Computed values

Formula; Space group; Case; Method; Valence band maximum below the vacuum level [eV]
Pb3Cd2Se5; C2/m; (010) surface, 12.0 Å film; PBEsol; 4.61